formula	space group	system	functional	remark	surface energy per unit area [J/m^2]
Fe3Si (triiron silicide)	Pm-3n	(310)-oriented surface	r2SCAN	-	2.30
Zr6MnRu3Al2O2	R-3m	(0001)-oriented surface	PBEsol	-	2.09
TmFe2Te4	P-3m1	(10-14) surface	r2SCAN	-	0.23
Cs2ScInSn3	Pnma	(101) surface	r2SCAN	-	0.08
Mo3Mn	P4/mmm	(114)-oriented surface	r2SCAN	-	2.82
TiV2C	P4/nmm	(001)-oriented surface	r2SCAN	-	2.23
KNbMoO6	Cc	(31-1) surface	r²SCAN+rVV10	may be polar	0.84
Hf4Ta3	P6/mmm	(0001)-oriented surface	r2SCAN	-	1.97
Ca2Ru3O8	C2/m	(31-1)-oriented surface	r2SCAN	-	1.11
CdTeO2F2	Cmcm	(100)-oriented surface	r2SCAN	-	0.51
HfTi4Mn2	R-3m	(11-23)-oriented surface	r2SCAN	-	1.97
PbZr2O2	I4/mmm	(001) surface	PBEsol	-	1.24
Ca2TaWO6	P21/c	(110)-oriented surface	r2SCAN	may be polar	1.48
CoZn2Sn	P42/mnm	(212)-oriented surface, no spin	PBEsol	-	1.23
BeCrN2	R3m	(02-21)-oriented surface, no spin	r2SCAN	may be polar	2.58
Ti7Mn8Sn5	I-4m2	(001)-oriented surface	r2SCAN	-	1.61
Y3FeNi	C2/m	(20-3)-oriented surface	r2SCAN	-	0.92
NaNiO2 (sodium nickel dioxide)	P3121	(02-21)-oriented surface	r2SCAN	may be polar	0.96
NaBaMnRuO6	F-43m	(311)-oriented surface	r2SCAN	-	0.63
GaGe2As	I-42d	(116) surface	r²SCAN+rVV10	-	0.93
V12Cu3Ga5N4	R3	(11-20)-oriented surface	r2SCAN	-	2.47
Mn2FeRuO6	R-3	(0001)-oriented surface	r²SCAN+U	-	0.93
Na2CdTe2	Ibam	(121)-oriented surface	r²SCAN+rVV10	-	0.38
RuOs2O6	Pbcn	(310)-oriented surface	r2SCAN	-	1.51
Fe2CuBe2Al	P4/mmm	(102) surface	r2SCAN	-	2.08
ZnAlCrO4	Imma	(121)-oriented surface	r²SCAN+U	may be polar	1.93
Ba3Cd2Sc2As2O5	I4/mmm	(001)-oriented surface	r2SCAN	may be polar	0.94
CsMn4AsS3	Cmcm	(010) surface	r2SCAN	-	0.16
Lu2NiGeF2	P3m1	(0001)-oriented surface, no spin	r2SCAN	-	0.49
In3SnGeBiAs2	R3m	(11-23)-oriented surface	r2SCAN	-	0.55
FeAg	P4/mmm	(110)-oriented surface	r2SCAN	-	1.42
AlVO4 (aluminium orthovanadate)	I-4	(103)-oriented surface	r2SCAN	-	0.80